Simulation summary

According to r²SCAN, Sr2MgZn3 in Imm2 has a volume-normalized absorption cross section of a small nanosphere in water (400–700 nm) of 44 μm²/μm³ and a volume-normalized absorption cross section of a small nanosphere in water (700–1350 nm) of 4.9 μm²/μm³. At the r²SCAN level, Rh5Al6 in Immm shows a volume-normalized absorption cross section of a small nanosphere in water (400–700 nm) of 21 μm²/μm³ and a volume-normalized absorption cross section of a small nanosphere in water (700–1350 nm) of 6.3 μm²/μm³. According to r²SCAN, Sc4Rh2PdZn in R-3m has a volume-normalized absorption cross section of a small nanosphere in water (400–700 nm) of 23 μm²/μm³ and a volume-normalized absorption cross section of a small nanosphere in water (700–1350 nm) of 7.7 μm²/μm³. According to r²SCAN, SrPt<sub>2</sub>Al<sub>2</sub> in #139 has a volume-normalized absorption cross section of a small nanosphere in water (400–700 nm) of 31 μm²/μm³ and a volume-normalized absorption cross section of a small nanosphere in water (700–1350 nm) of 4.1 μm²/μm³. According to r²SCAN, Ti<sub>2</sub>Pd<sub>3</sub>Cu in #99 has a volume-normalized absorption cross section of a small nanosphere in water (400–700 nm) of 8.7 μm²/μm³ and a volume-normalized absorption cross section of a small nanosphere in water (700–1350 nm) of 5.4 μm²/μm³. According to r²SCAN, BaSrAg<sub>2</sub> in #225 has a volume-normalized absorption cross section of a small nanosphere in water (400–700 nm) of 22 μm²/μm³ and a volume-normalized absorption cross section of a small nanosphere in water (700–1350 nm) of 17 μm²/μm³. At the r²SCAN level, Mg2Rh5ZnAs2 in P4/mbm shows a volume-normalized absorption cross section of a small nanosphere in water (400–700 nm) of 19 μm²/μm³ and a volume-normalized absorption cross section of a small nanosphere in water (700–1350 nm) of 5.3 μm²/μm³. At the r²SCAN level, Zr<sub>4</sub>CuGa<sub>3</sub> in #25 shows a volume-normalized absorption cross section of a small nanosphere in water (400–700 nm) of 17 μm²/μm³ and a volume-normalized absorption cross section of a small nanosphere in water (700–1350 nm) of 7.4 μm²/μm³. At the r²SCAN level, VNi<sub>3</sub>Pd<sub>2</sub> in #65 shows a volume-normalized absorption cross section of a small nanosphere in water (400–700 nm) of 9.1 μm²/μm³ and a volume-normalized absorption cross section of a small nanosphere in water (700–1350 nm) of 2.3 μm²/μm³. According to r2SCAN+rVV10, Sr<sub>2</sub>Ag<sub>4</sub>SnSb<sub>3</sub> in #115 has a volume-normalized absorption cross section of a small nanosphere in water (400–700 nm) of 15 μm²/μm³ and a volume-normalized absorption cross section of a small nanosphere in water (700–1350 nm) of 8.4 μm²/μm³. According to r2SCAN+rVV10, CuAsSe2 in Cm has a volume-normalized absorption cross section of a small nanosphere in water (400–700 nm) of 8.9 μm²/μm³ and a volume-normalized absorption cross section of a small nanosphere in water (700–1350 nm) of 2.3 μm²/μm³. At the r2SCAN+rVV10 level, Ba<sub>4</sub>Se<sub>3</sub>Br in #139 shows a volume-normalized absorption cross section of a small nanosphere in water (400–700 nm) of 0.63 μm²/μm³ and a volume-normalized absorption cross section of a small nanosphere in water (700–1350 nm) of 24 μm²/μm³.